At the PBE level, ordered Hf0.5Ti0.5O2 in Pnc2 (-2.4% biaxial strain parallel to (001)) shows a longest distance from O to its first shell of neighbours of 2.254 Å and a strain normal to the (001) plane of 2.798 %.
According to rev-vdW-DF2, NbWO4 in P-3m1 has a density of 7.901 g/cm³, a mean distance to the nearest neighbour of 2.061 Å, a lattice constant a of 2.898 Å, a lattice constant c of 19.70 Å and a mean distance from the O site to its 3 nearest neighbours of 2.062 Å.
At the LDA level, ordered MoTe0.5S1.5 in Cm (uniaxial strain ∥ [001]: +2%) shows a mean electron effective mass of 0.60 electron masses.
According to r²SCAN, Ge3Sb4 in Fd-3m (remark: without LO-TO splitting) has a highest zone-center phonon frequency of 183 cm⁻¹.
According to PBE0, cubic indium(III) arsenide in F-43m has a theoretical band gap of 0.52 eV. In the lab, InAs (F-43m) shows a band gap of 0.36 eV (zinc blende).
At the PBEsol level, CaMgCuO3 in Imm2 (at 8 GPa) shows a lattice constant a of 2.978 Å, a lattice constant b of 3.691 Å, a lattice constant c of 11.45 Å, a density of 4.641 g/cm³, a mean distance to the nearest neighbour of 1.949 Å and a shortest distance from Cu to its first shell of neighbours of 1.851 Å.
At the LDA level, scandium orthotantalate in P-4m2 (7.5 GPa) shows a hole mass (harmonic mean over directions) of 1.108 m_e.
At the SevenNet-l3i5 (machine-learned potential) level, ordered W0.25Mo0.75 in P2/m (-0.75% biaxial strain parallel to (001)) shows an energy relative to the unstrained cell of 1.307 meV/atom and a mean in-plane stress, positive in tension of -1.792 GPa.
At the SevenNet-l3i5 (machine-learned potential) level, a nanosheet of Bi4OSe5 shows a formation energy of -0.46 eV per atom.
At the PBEsol+D3(BJ)-ATM level, ThO2 in Fm-3m (-1% biaxial strain in the (001) plane) (remark: doubtful) shows a hole mass (harmonic mean over directions) of 1.153 m_e.
At the PBEsol level, Ba3HfSn2O9 in P-3m1 shows a theoretical band gap of 2.55 eV.
According to PET-OMat-S (machine-learned potential), ordered Ti0.5Zr0.5N in P4/mmm has a bulk modulus of 255 GPa.